Computed values

Task: estimate the HSE06 hybrid DFT result for ordered GeSe<sub>0.25</sub>Te<sub>0.125</sub>S<sub>0.625</sub> (Cm) (remark: doubtful: it includes the strain energy of another functional's geometry).
Answer: mixing energy relative to Ge<sub>4</sub>SeTe<sub>3</sub> and Ge<sub>4</sub>SeS<sub>3</sub> in the Pm structure -24.75 meV per atom